{"compound": "ZrSnS4", "space_group": "P2/m", "system": "at 1 GPa", "method": "PBE+D3(BJ)", "d_max from Zr to its first coordination shell [Å]": 2.597, "volume change [%]": -2.734}